DFT results

Nb1 Pd1 Zn2, (110)-oriented film, ca. 8 Å thick, in the ordered crystal's own setting, outermost Nb sites occupied by W by HSE06 → computed VBM–CBM gap 0.00 eV
Bi2 Nb4 Si1, (100)-oriented film, ca. 10 Å thick, in the ordered crystal's own setting, outermost Nb sites occupied by V by PBEsol → average distance from each atom to its closest neighbor 2.594 Å, thickness between the outermost atoms 8.834 Å, nearest-neighbor distance between a substituted site and the rest of the film 2.405 Å
Ta5 Ti1 in No. 11, (001) surface plane, thickness t = 16.0 Å by HSE06 → work function 3.83 eV
Ba1 F6 V1 in No. 166, (11-20) surface plane, thickness t = 7.4 Å by r2SCAN → surface energy per unit area 0.25 J m-2
Cd4 Pb1 Te5 in No. 44, (100) surface plane, thickness t = 6.9 Å by r2SCAN → IP 5.18 eV
orthorhombic CaTiO3, Cu at the Ca position, 1 in every 8 substituted by r²SCAN+D3(BJ)-ATM → substitutional energy 6.87 eV
NbMo4Pt2Cu in P-4m2, neutral Mo-on-Nb antisite, 32-atom cell by HSEsol → DOS within ~0.4 eV of E_F 0.547 states/eV per atom
Rb2Cd5As4 in Cmcm, In substituting for Cd (site 3 of 3), 1 in 20 by LDA (remark: doubtful: it includes the strain energy of another functional's geometry) → substitutional energy 0.23 eV